Simulation summary

Within DD-RSH-CAM, interstitial W in MgAl2O4 spinel (Fd-3m) is found to have a nearest-neighbour W–O distance, charge state -3 of 2.09 Å.